Computed values

Within r2SCAN+rVV10, ClF<sub>3</sub> on a clean germanium (100) surface, p(2×2) reconstruction with asymmetric (buckled) dimers (coverage 0.78 per nm², reacted: split into Cl (on Ge) and 3 × F (on Ge), 3 Cl-F bonds opened) is found to have a shortest bond from adsorbate Cl to surface Ge of 2.17 Å and a shortest bond from adsorbate F to surface Ge of 1.75 Å.